crystal; space group; case; functional; remark; CBM depth below vacuum [eV]
(112̄0)-oriented GaAlPSb surface; R3m; 4.2 Å thick layer; DFT (r2SCAN); -; 3.66
(112̄0)-oriented Cu₂GaAlO₄ surface; P3̄m1; 7.4 Å thick layer; r²SCAN+D3(BJ)-ATM; -; 3.42
SnGeSSe; Pmc21; (110) surface, 8.8 Å film; DFT-PBE; -; 3.83
GeSb2Te4; R3m; sheet, 1 layer; r²SCAN+rVV10; doubtful; 4.11
zinc-blende AlP; F-43m; (110) surface, 3.9 Å film; HSE06@PBE; -; 3.45
SnSSe; C2/m; 2D sheet, 1L nanosheet; PBE0@PBE; -; 4.63
(110)-oriented thortveitite-type In₂Ge₂O₇ surface; -; 15.7 Å thick layer; DFT-PBEsol; -; 5.77
(001)-oriented ordered Ge₀.₅Sn₀.₅O₂ surface; P2₁/c; 7.7 Å thick layer; DFT (r2SCAN); -; 5.82
(112̄0)-oriented SnGe₂Se₃ surface; P3m1; 6.0 Å thick layer; DFT-PBE; -; 4.10
(100)-oriented HfSnO₄ surface; P2₁/m; 11.3 Å thick layer; HSE06@PBE; -; 4.44
(101̄0)-oriented ordered Mg₀.₅Zn₀.₅O surface; R3̄m; 4.3 Å thick layer; HSE06@PBE; -; 3.01
(112̄0)-oriented ZnSiN₂ surface; P3m1; 4.6 Å thick layer; HSE06@PBE; -; 4.02